Computed values

According to DFT-r2SCAN, Cu2HgSnSTe3 (Cm) has a density of states within about 0.2 eV of the Fermi level of 0.062 states/eV per atom.
At the DFT-PBEsol level, Hf2SiB6 (P6/mmm) shows a density of states within about 0.2 eV of the Fermi level of 0.201 states/eV per atom, a shear modulus (Hill average) of 162.7 GPa, a Young's modulus (Hill average) of 384.7 GPa, an elastic constant C11 of 451.3 GPa, an elastic constant C12 of 140.7 GPa and an elastic constant C13 of 90.57 GPa.
At the DFT-HSE06 level, TiNbGe (Ima2) shows a density of states within about 0.2 eV of the Fermi level of 0.452 states/eV per atom.
According to DFT-HSE06, PbSn (Pmna) has a density of states within about 0.2 eV of the Fermi level of 0.140 states/eV per atom.